Formula & Symmetry & Functional & Lowest ω_opt(Γ) (< 0 if imaginary) [cm⁻¹] \\
\hline
ZrHf3O8 & C222 & SevenNet-l3i5+D3(BJ) (machine-learned potential) & 97.53 \\